Crystal & Functional & Remark & Adsorption energy relative to the free atom (negative = bound) [eV] \\
\hline
isolated Au adatom on Cl-covered Si(111) (Cl bound 1:1 to the top-layer Si atoms) & HSE06+D3(BJ)//r2SCAN+rVV10 & the same calculation in r2SCAN+rVV10 missed its lab check on metal adatoms; the adatom is metastable, as it's lower once it enters or rearranges the surface; may depend on the cell and k-mesh & -0.636 \\
Re/Cu(100) (single adatom) & PBEsol & the same calculation in r2SCAN+rVV10 missed its lab check on metal adatoms; functionals disagree on its spin & -3.953 \\